Computed values

The Zn_{Cu} defect (4-fold site) in Ca2MgCu3As4 (space group #115) (1/12 substitution) was studied in DFT (PBEsol), where its density of states within about 0.4 eV of the Fermi level equals 0.139 states/eV per atom. B substituting for C (next to 5 Al) in Al4Zr2C5 (space group R-3m) (1 in 15) was studied in DFT-LDA, where its density of states within about 0.4 eV of the Fermi level equals 0.220 states/eV per atom.